DFT results

crystal	system	functional	remark	Rh 3d5/2 core-level binding energy (CLBE, Fermi-level reference, aligned to one measured peak) [eV]	Rh 3d5/2 binding energy shift relative to the substrate peak [eV]	initial-state term of ΔE_B(Rh 3d5/2) relative to the substrate line [eV]	final-state (screening) contribution to the Rh 3d5/2 binding energy shift from the substrate line [eV]
Rh(111) (clean surface)	surface Rh atom (bonded to 9 Rh, and to O of the adsorbate; 0.1 Å above the adsorbate-free surface's top heavy atom) beside intact adsorbed WOCl4, coverage 1.01 per nm²	r2SCAN ΔSCF on r2SCAN+rVV10 geometries	its lab check passed, but had no case like this; partly dissociated, with a bond stretched by over 18%; at best metastable, as a reacted form is lower	307.07	-0.15	-0.23	0.08